First-principles data

We ran r2SCAN on Cr3Se2S2 [C2/m] and found that its 11 component of the elastic stiffness tensor in Voigt notation is 141 GPa, its 12 component of the elastic stiffness tensor in Voigt notation is 55.4 GPa, its 13 component of the elastic stiffness tensor in Voigt notation is 35.6 GPa, its 22 component of the elastic stiffness tensor in Voigt notation is 147 GPa, its 23 component of the elastic stiffness tensor in Voigt notation is 43.1 GPa and its 33 component of the elastic stiffness tensor in Voigt notation is 124 GPa.

We ran r2SCAN+rVV10 on ScTe5 [Cm] and found that its 11 component of the elastic stiffness tensor in Voigt notation is 83.5 GPa, its 12 component of the elastic stiffness tensor in Voigt notation is 25.5 GPa, its 13 component of the elastic stiffness tensor in Voigt notation is 5.7 GPa, its 22 component of the elastic stiffness tensor in Voigt notation is 69.2 GPa, its 23 component of the elastic stiffness tensor in Voigt notation is 11.2 GPa and its 33 component of the elastic stiffness tensor in Voigt notation is 50.6 GPa.

We ran r2SCAN on ScZrFeRh [P4mm] and found that its 11 component of the elastic stiffness tensor in Voigt notation is 257 GPa, its 12 component of the elastic stiffness tensor in Voigt notation is 82.7 GPa, its 13 component of the elastic stiffness tensor in Voigt notation is 82.4 GPa, its 33 component of the elastic stiffness tensor in Voigt notation is 229 GPa, its 44 component of the elastic stiffness tensor in Voigt notation is 53.8 GPa and its 66 component of the elastic stiffness tensor in Voigt notation is 56.8 GPa.

We ran r2SCAN+U on Ca2TiTaO6 [P21/m] and found that its 11 component of the elastic stiffness tensor in Voigt notation is 263 GPa, its 12 component of the elastic stiffness tensor in Voigt notation is 93.2 GPa, its 13 component of the elastic stiffness tensor in Voigt notation is 129 GPa, its 22 component of the elastic stiffness tensor in Voigt notation is 349 GPa, its 23 component of the elastic stiffness tensor in Voigt notation is 98.6 GPa and its 33 component of the elastic stiffness tensor in Voigt notation is 277 GPa.

We ran r2SCAN on TiMoIr6 [P-6m2] and found that its 11 component of the elastic stiffness tensor in Voigt notation is 630 GPa, its 12 component of the elastic stiffness tensor in Voigt notation is 201 GPa, its 13 component of the elastic stiffness tensor in Voigt notation is 184 GPa, its 33 component of the elastic stiffness tensor in Voigt notation is 683 GPa and its 44 component of the elastic stiffness tensor in Voigt notation is 172 GPa.

When ordered W0.5Mo0.5Ni3 [Pmm2] is calculated with r2SCAN, the 44 component of the elastic stiffness tensor in Voigt notation is 108 GPa, the 55 component of the elastic stiffness tensor in Voigt notation is 77.6 GPa and the 66 component of the elastic stiffness tensor in Voigt notation is 68.9 GPa.

When Pd2ZnIn [Fm-3m] is calculated with r2SCAN, the 11 component of the elastic stiffness tensor in Voigt notation is 155 GPa, the 12 component of the elastic stiffness tensor in Voigt notation is 141 GPa and the 44 component of the elastic stiffness tensor in Voigt notation is 58.7 GPa.

When UOCl4 [I4/m] is calculated with r2SCAN+rVV10, the 16 component of the elastic stiffness tensor in Voigt notation is -1.2 GPa.

We ran r2SCAN on LaMgN3 [P-1] and found that its 45 component of the elastic stiffness tensor in Voigt notation is 2.6 GPa, its 46 component of the elastic stiffness tensor in Voigt notation is -3.9 GPa and its 56 component of the elastic stiffness tensor in Voigt notation is 14.4 GPa.

We ran r2SCAN on CeRh2Si2 [I4/mmm] and found that its 11 component of the elastic stiffness tensor in Voigt notation is 241 GPa, its 12 component of the elastic stiffness tensor in Voigt notation is 104 GPa, its 13 component of the elastic stiffness tensor in Voigt notation is 86.0 GPa, its 33 component of the elastic stiffness tensor in Voigt notation is 211 GPa, its 44 component of the elastic stiffness tensor in Voigt notation is 107 GPa and its 66 component of the elastic stiffness tensor in Voigt notation is 127 GPa.

When CaFeF6 [P-1] is calculated with r2SCAN+U, the 45 component of the elastic stiffness tensor in Voigt notation is -0.3 GPa, the 46 component of the elastic stiffness tensor in Voigt notation is 10.0 GPa and the 56 component of the elastic stiffness tensor in Voigt notation is -15.9 GPa.

We ran r2SCAN+U on ZnCoP2O7 [P-1] and found that its 44 component of the elastic stiffness tensor in Voigt notation is 49.7 GPa, its 55 component of the elastic stiffness tensor in Voigt notation is 48.8 GPa, its 66 component of the elastic stiffness tensor in Voigt notation is 58.0 GPa, its 14 component of the elastic stiffness tensor in Voigt notation is 1.5 GPa, its 15 component of the elastic stiffness tensor in Voigt notation is 4.7 GPa and its 16 component of the elastic stiffness tensor in Voigt notation is 5.3 GPa.